Calculated properties

According to RPBE//rev-vdW-DF2, Al(N(CH3)2)2(CH3) adsorbed on Al-terminated Al3Ta(110) (remark: the same calculation in rev-vdW-DF2 missed its lab check on binding energies) has a G_ads (harmonic), 10 Pa, 200 °C of 0.34 eV, a G_ads (harmonic), 10 Pa, 300 °C of 0.67 eV and a G_ads (harmonic), 10 Pa, 400 °C of 1.01 eV.
According to rev-vdW-DF2//r2SCAN+rVV10, the etch step (*O)3SiF + CF2(g) → (*O)2SiF-CF2-*O (CF2 inserting into the Si-O back bond) on α-cristobalite SiO2(101) surface with 4.9 single silanols/nm² (1.63 nm² cell) (remark: not checked against measurements) has an adsorption energy E_ads before reaction (negative = exothermic) of -0.40 eV and a reaction energy ΔEr (product relative to isolated reactants) of -0.74 eV.
At the LAK + Landauer transport level, C interstitial at the asymmetric Σ75 (3 -4 0)/(2 -11 10) grain boundary in fcc Rh (misorientation 52.2°) (site ranked 17 of 141 from the most stable by a learned potential, 0.92 solute atoms per nm²) (remark: the same calculation in r2SCAN missed its lab check on pure metals' clean boundaries) shows an excess specific resistance relative to the clean boundary of 0.010 fΩ m², a specific resistance of 0.412 fΩ m², an electron reflection coefficient R (mean), (3 -4 0) side incidence of 49.3 %, an electron reflection coefficient R (mean), (2 -11 10) side incidence of 48.9 % and a ballistic Landauer conductance per unit area of 1.192 ×10¹⁵ S/m².
According to r²SCAN, the Ag interstitial in zincblende CSi has a net atomic charge of Ag from Bader analysis, defect charge state +1 of 0.00 e.
At the ωB97M-V//PBE0-D3(BJ) level, the gas-phase reaction BH3 + H2S → BH2(SH) + H2 (remark: not checked against measurements; the barrier from the reactants' complex may be much higher) shows a ΔH^‡ at 298 K for one step, referenced to isolated reactants of 15.3 kJ mol⁻¹, a Δ‡G (one step, 298 K, 1 bar, from separated reactants) of 54 kJ mol⁻¹, a Δ‡G (one step, 500 K, 1 bar, from separated reactants) of 82 kJ mol⁻¹ and a Δ‡G (one step, 700 K, 1 bar, from separated reactants) of 108 kJ mol⁻¹.
According to r2SCAN+rVV10, wurtzite-type AlN with magnesium substituted on 12.5% and tin on 12.5% of the cation sites (stress-free, one quasi-random Al36Mg6Sn6N48 cell) has a longitudinal bulk acoustic wave velocity along the c axis, open circuit of 9.46 km/s.
According to r2SCAN+rVV10, the etch step (*Si)2(*SiH)SiH + H(g) → (*Si)(*SiH)SiH2 + *Si (H• breaking the Si-Si back bond; doped with P; P in place of a subsurface Si, two bonds from the site) on Si(100)-(2×1):H with one H per dimer atom (1.18 nm² cell) (remark: for very heavy doping, and the dopant's effect is uncertain by about 0.1 eV; its k-points omit Γ, so the gap may be too wide) has a calculated Eg of the thin slab with adsorbed products, surface states included of 0.96 eV.
At the r2SCAN+rVV10 level, polar orthorhombic (Pca21) HfO2 with Al on 6.25% of the cation sites, Ti on 3.12% of the cation sites and compensating vacancies on 1.56% of the O sites (stress-free, one quasi-random Hf29Al2TiO63 cell) shows a mean static dielectric constant at fixed strain of 24.0, a static dielectric tensor component ε11 at fixed strain, with 1 along the long axis a of 19.1, a κ along b (static, fixed strain) of 24.7 and a static dielectric tensor component ε33 at fixed strain, with 3 along the polar axis c of 28.1.